Calculated properties

Q: What does PBE0-D3(BJ)//ωB97X-D3(BJ) give for the gas-phase dissociative electron attachment e⁻ + MnBr(CO)5 → Mn(CO)5⁻ + Br (remark: not checked against measurements; the double hybrid and the other functionals disagree)?
A: The 0 K thermochemical threshold energy is 0.16 eV.

Task: estimate the RPBE on r2SCAN geometries result for a recoiling Si atom in Si3N4 (β-Si3N4 structure, bonded to 4 N, 182-atom cell at 0 K, kicked about 3° off the line of one of its bonds, away from that neighbour, 68° from pointing at a bonded neighbour, 87° from the c axis, on a line that passes 1.4 Å from the N atom 4.8 Å ahead, one trajectory after a recoil of 39.1 eV) (remark: not checked against measurements).
Answer: stored defect energy after relaxation 16.84 eV